{"formula": "TaMoPt8", "sg": "Cmmm, orthorhombic", "xc": "PET-OMAD-S (machine-learned potential)", "bulk modulus B0 [GPa]": 264}
{"formula": "NbCoNiCu", "sg": "Pmmm, orthorhombic", "xc": "GGA-PBEsol", "bulk modulus B0 [GPa]": 219}
{"formula": "HgCuBrI", "sg": "P3m1, trigonal", "xc": "PET-OMat-S (machine-learned potential)", "bulk modulus B0 [GPa]": 21}
{"formula": "NbSn2Te3SSe2", "sg": "Cm, monoclinic", "xc": "rVV10", "bulk modulus B0 [GPa]": 21}